Computed values

amorphous InGaZnO4, O atom (bonded to 3 In and 1 Ga; 3.27 Å from the defect) at an O vacancy holding one H (charge +1; as H on metal; the missing O was bonded to 1 In, 1 Ga and 2 Zn; nearest metals Ga at 1.9 Å, Zn at 2.3 Å, Zn at 2.4 Å, In at 2.5 Å and Zn at 3.2 Å) by HSE06 on r2SCAN geometries (remark: such values missed their lab check; a learned potential made the glass) -> ¹⁷O QCC (C_Q) -2.74 MHz
4-formula-unit SrTiO3 perovskite supercell with 1 Zr substituted for Ti, P1 phase, (111) film, biaxial strain of 0% by DD-PBE0 on r2SCAN+rVV10 geometries (remark: not checked against measurements; for one orientation of the dopants) -> computed electronic band gap 3.85 eV
the reaction Co(Me-amd)* → Co* + Me-amd* on Si-terminated CoSi2(111), Me-amd: N,N'-dimethylacetamidinate by r2SCAN+rVV10//rev-vdW-DF2 (remark: this method puts whole depositions too far uphill) -> reaction energy for separately adsorbed reactants and products -0.07 eV
isolated Ne⁰–W⁰ atom pair, lowest state found, classical two-body scattering using the repulsive portion of V(R), COM collision energy by scalar-relativistic PBE0 (remark: not checked against measurements) -> momentum-transport cross section for collisions at 100 eV 3.29 Å², momentum-transport cross section for collisions at 300 eV 1.95 Å², momentum-transport cross section for collisions at 1000 eV 1.03 Å², momentum-transport cross section for collisions at 3000 eV 0.514 Å²
incoming H atom adsorbed on Rh(111) with 6.0 Cl per nm² already on the surface, surface cell area 1.01 nm² by rev-vdW-DF2 (remark: this method missed its lab check on clean surfaces) -> E_f [reference species: H2(g)] -0.33 eV, E_ads − E_ads(clean surface), positive if weaker 0.19 eV
H-terminated Si(100)-(2×1) (one H per dimer atom), etch step (*Si)2(*SiH)SiF + HF(g) + H2O(g) → (*Si)2SiF2 + *SiH2 + H2O(g) (HF breaking the Si-Si dimer bond, with H2O as the proton's relay; biaxially strained by +2%), 1.23 nm² surface cell by r2SCAN+rVV10 -> change in perpendicular dipole moment per cell from the starting surface to the end of the step (positive towards the vacuum, any evolved gas removed) -0.01 e Å
gallium phosphide, interstitial C (C_i), μi = μi(pure element) for every species by hybrid DFT (HSE06) (remark: a lower state may be missing; not checked against measurements) -> defect formation energy E^f for a mid-gap Fermi level 4.89 eV, thermodynamically stable charge state at EF = E_VBM + Eg/2 0.00 e, formation energy at the VBM for charge state +1 3.93 eV, formation energy at the VBM for charge state 0 4.89 eV, formation energy at the VBM for charge state -1 6.41 eV, formation energy at the VBM for charge state -2 8.44 eV
α-cristobalite SiO2(101) with 4.9 single silanols per nm², band of the antisymmetric N-C stretch of CH3 bonded to N (mixed with the rock of CH3 bonded to N; skeletal bend at HfH bonded to five C, N and O; one mode per cell) at the reacting site after the step O-Hf(C5H5)(NMe2)2* → O-HfH(C5H5)(NMe2)* + MeN=CH2 (earlier: HfCp(NMe2)3 binds at O-H and loses NMe2 as HNMe2), 1.6 nm² cell by r2SCAN+rVV10 (remark: not checked against measurements; the product may have lower forms) -> IR intensity per cell from the dynamic dipole normal to the surface 25 km/mol
carbon in-diffusion at W(110), 1.8 C atoms per nm², from the lowest-energy adsorption site to the lowest-energy subsurface site at depth ≤ 2.15 Å by r2SCAN+rVV10 on rescaled rev-vdW-DF2 geometries -> overall barrier height excluding zero-point energy 2.48 eV
0.25 ML O(fcc)/Ir(111)-(2×2), intact adsorbed EtOH, adsorbate coverage of 0.98 per nm² by r2SCAN on r2SCAN+rVV10 geometries -> WF after adsorption 4.79 eV
the reaction WO(OH)* → WO* + OH* on Si-terminated tetragonal WSi2(112) by r2SCAN+rVV10//rev-vdW-DF2 (remark: this method puts whole depositions too far uphill) -> reaction energy for separately adsorbed reactants and products -0.20 eV
Cu2O(100) with 5.6 bridging OH per nm² (a model of copper's native oxide), reaction O-H* + Ru(acac)2(CO)2 → O-Ru(acac)(CO)2* + Hacac (Ru(acac)2(CO)2 = bis(acetylacetonato)dicarbonylruthenium), 1.43 nm² cell, gas at 10 Pa by transition-state theory on optB88-vdW//r2SCAN+rVV10 (remark: not checked against measurements) -> Ea,des of the gaseous product at 250 °C (Arrhenius) 1.30 eV, log10(k_des/s⁻¹) of the gaseous product at 250 °C 6.1
clean (001) surface of C54-TiSi2, reaction [C2H5O]* + MoO2Cl2 → Cl* + [C2H5O]MoO2Cl at a full inhibitor layer of ethanol (bound by EtOH → C2H5O* + H*; 5.1 per nm²), 1.57 nm² supercell by rev-vdW-DF2//r2SCAN+rVV10 (remark: not checked against measurements; from a constrained structure, not a true saddle; the slab has a lower form; the top may be a constrained point on the way into the layer) -> ETS relative to the separated reactants 0.05 eV, Ea from the adsorbed state 0.59 eV
otherwise hydrogen-covered 4H-SiC(000-1), reaction C2H4(g) → C2H4* (addition to dangling bonds; one C atom bonds to the bare site) at a bare C atom, neighbouring C capped by H, 0.98 nm² simulation cell by r2SCAN+rVV10 -> d(C–C) at the TS (bond formed) 2.32 angstrom, lower bound on the TS imaginary frequency 260 cm^-1
substitutional Sn at the Co site 2.1 Å below the Al/Co-terminated CoAl(110) surface by RPBE on rescaled rev-vdW-DF2 geometries (remark: the same calculation in rev-vdW-DF2 missed its lab check on pure metals; metastable, as a structure with a displaced host atom lies over 1 eV lower) -> substitution energy (Sn taken from solid α-Sn, Co returned to ferromagnetic solid Co) 2.76 eV, segregation energy E_seg with respect to the same type of site at a depth of 4.1 Å (negative if this site is favoured) -1.13 eV
the gas-phase ion-pair formation e⁻ + TeMe(NHMe) → Te(NHMe)⁺ + CH3⁻ + e⁻ by PBE0-D3(BJ)//ωB97X-D3(BJ) (remark: not checked against measurements; a ground state's spin is unsure) -> thermodynamic threshold energy at 0 K 9.92 eV